With HSE06, we obtain for $\mathrm{Au_{Ni}}$ (site 1 of 2) in Co$_{7}$PdNi$_{2}$ (P3m1, #156) (Au doping level: 25%) a DOS near E$_{F}$ (about ±0.4 eV) of 0.281 states/eV per atom, a spin polarisation in the vicinity of the Fermi level of -20.79 %, a cell spin magnetic moment of 32 μB and a largest local magnetic moment (spin contribution) of 2.307 μB. With r²SCAN, we obtain for $\mathrm{Nb_{Fe}}$ in Co$_{2}$FeSi (Fm$\bar{3}$m, #225) (substitution level 1/8) a DOS near E$_{F}$ (about ±0.4 eV) of 0.279 states/eV per atom, a cell spin magnetic moment of 44.97 μB and a largest local magnetic moment (spin contribution) of 3.099 μB. With r²SCAN, we obtain for Y$_{6}$Rh$_{2}$AlIn$_{5}$Ge$_{4}$ (Amm2, #38) a DOS near E$_{F}$ (about ±0.4 eV) of 0.322 states/eV per atom and a ΔH$_{mix}$ relative to Y$_{3}$RhAl$_{3}$Ge$_{2}$ (P$\bar{6}$2m) and Y$_{3}$RhIn$_{3}$Ge$_{2}$ (P$\bar{6}$2m) of 1.497 meV/atom. With r²SCAN, we obtain for neutral $\mathrm{Rh_{Pt}}$ in Mg$_{5}$Rh$_{2}$Pt (Pbam, #55) (32 atoms per supercell) a DOS near E$_{F}$ (about ±0.4 eV) of 0.362 states/eV per atom.